Simulation summary

| crystal | symmetry | system | theory | result |
|---|---|---|---|---|
| Rn | P6_3/mmc | - | HSEsol | CBM effective mass 0.37 m0 |
| RhSn2 | Cmce | +2% biaxial strain in the (010) plane | r2SCAN | average DOS within approximately ±0.4 eV of the Fermi level 0.359 states/eV per atom; strain energy 9.943 meV per atom; half-trace of the in-plane stress tensor (compression negative) 3.733 GPa |